Computed values

When tetragonal Pt9 Sn1 Zn2 in P4/mmm, #123 is calculated with r²SCAN, the average Bader volume of Pt is 16.7 Å3, the average Bader volume of Zn is 9.8 Å3 and the average Bader volume of Sn is 13.3 Å3.

When orthorhombic Cs2 Pt1 Sb2 in Cmcm, #63 is calculated with r²SCAN+rVV10, the average Bader volume of Cs is 39.8 Å3, the average Bader volume of Pt is 27.5 Å3 and the average Bader volume of Sb is 42.3 Å3.

When rhombohedral As3 P1 S4 Y8 in R-3m, #166 is calculated with r²SCAN, the average Bader volume of Y is 15.4 Å3, the average Bader volume of As is 32.0 Å3, the average Bader volume of P is 30.5 Å3 and the average Bader volume of S is 28.5 Å3.

We ran r²SCAN on trigonal Ba1 Ga1 Ge1 H1 in P3m1, #156 and found that its average Bader volume of Ba is 26.8 Å3, its average Bader volume of Ga is 19.0 Å3, its average Bader volume of Ge is 30.8 Å3 and its average Bader volume of H is 8.5 Å3.